4H-SiC (P63mc, #186), complex formed by a native C interstitial and a N interstitial defect, 4H polytype, charge 0, spin 1/2, about C1 symmetry, nucleus: C with 4 Si at 1.82 to 1.91 Å, 2.83 Å from the atom with the most spin
functional: HSE06
remark: this charge is never the stable one
isotropic ¹³C hyperfine coupling a: 33.3 MHz
axial ¹³C hyperfine coupling b (A∥ = a + 2b): 3.66 MHz
net spin on the atom (in its Voronoi cell): 0.036 electrons
net s spin on the atom (in its PAW sphere): 0.005 electrons
net p spin on the atom (in its PAW sphere): 0.019 electrons